First-principles data

Ba₂LaSbO₆ (space group No. 12), absolute temperature 300 K by DFT-r2SCAN → frequency below which heat is carried (50%) 83 cm-1, frequency below which heat is carried (90%) 342 cm-1
Sr6YFe(BO3)6 (space group R-3), at 600 K by r²SCAN+U → frequency below which heat is carried (50%) 54 cm-1, frequency below which heat is carried (90%) 184 cm-1
Pt3In2 (space group P63/mmc), at 600 K by DFT-r2SCAN → frequency below which heat is carried (50%) 36 cm-1, frequency below which heat is carried (90%) 103 cm-1
tetragonal BiOI (space group No. 129), absolute temperature 300 K by r²SCAN+rVV10 → frequency below which heat is carried (50%) 41 cm-1, frequency below which heat is carried (90%) 126 cm-1
CaZrO₃ (space group No. 148), absolute temperature 600 K by DFT-r2SCAN → frequency below which heat is carried (50%) 70 cm-1, frequency below which heat is carried (90%) 217 cm-1
hcp Co (space group No. 194), absolute temperature 300 K by DFT-r2SCAN → frequency below which heat is carried (50%) 161 cm-1, frequency below which heat is carried (90%) 218 cm-1
Li₈PtO₆ (space group No. 148), absolute temperature 300 K by DFT-r2SCAN → frequency below which heat is carried (50%) 73 cm-1, frequency below which heat is carried (90%) 244 cm-1
AgBiO₂ (space group No. 11), absolute temperature 600 K by r²SCAN+rVV10 → frequency below which heat is carried (50%) 34 cm-1, frequency below which heat is carried (90%) 161 cm-1
åkermanite-type Ba₂CoGe₂O₇, absolute temperature 600 K by r²SCAN+U → frequency below which heat is carried (50%) 38 cm-1, frequency below which heat is carried (90%) 314 cm-1
LaScS₃ (space group No. 62), absolute temperature 300 K by DFT-r2SCAN → frequency below which heat is carried (50%) 46 cm-1, frequency below which heat is carried (90%) 211 cm-1
BeSnSb₂ (space group No. 122), absolute temperature 300 K by r²SCAN+rVV10 → frequency below which heat is carried (50%) 30 cm-1, frequency below which heat is carried (90%) 76 cm-1
FeScTeO₆ (space group No. 102), absolute temperature 600 K by r²SCAN+U → frequency below which heat is carried (50%) 85 cm-1, frequency below which heat is carried (90%) 200 cm-1
Nd₂O₂Te (space group No. 139), absolute temperature 600 K by DFT-r2SCAN → frequency below which heat is carried (50%) 76 cm-1, frequency below which heat is carried (90%) 396 cm-1
KMgH3 (space group Pm-3m), at 300 K by DFT-r2SCAN → frequency below which heat is carried (50%) 85 cm-1, frequency below which heat is carried (90%) 240 cm-1
Sr₂(O₂)F₂ (space group No. 12), absolute temperature 300 K by DFT-r2SCAN → frequency below which heat is carried (50%) 68 cm-1, frequency below which heat is carried (90%) 155 cm-1
AgPdCrO₄ (space group No. 74), absolute temperature 300 K by r²SCAN+U → frequency below which heat is carried (50%) 69 cm-1, frequency below which heat is carried (90%) 290 cm-1